Calculated properties

A neutral O vacancy (next to 2 Ir and 1 Ti) in TiIrO4 (Cmmm) (24-atom cell, from the pure elements) was studied in DFT-PBE, where its energy of formation equals 3.45 eV.

Within DFT-PBE, a neutral tellurium vacancy in a sheet of Sc$_{2}$Se$_{2}$Te (35-atom cell, from the pure elements) is found to have an energy of formation of 2.42 eV.